Simulation summary

bilayer GaSe (parallel, AbbA BccB → AbbA CaaC sliding), anion sites in capitals, lowest plane first, at a biaxial strain of -4% by DFT (LDA) (remark: not checked against measurements) => single-layer 2D elastic constant C11 105.8 N/m, single-layer 2D elastic constant C12 31.6 N/m
two-layer WSSe stack with atomic planes S, W, Se, Se, W, S from bottom to top, under interlayer sliding from AbA BcB into AbA CaC stacking, anion sites in capitals, lowest plane first, at a biaxial strain of -4% by DFT (LDA) (remark: not checked against measurements) => single-layer 2D elastic constant C11 199.5 N/m, single-layer 2D elastic constant C12 35.3 N/m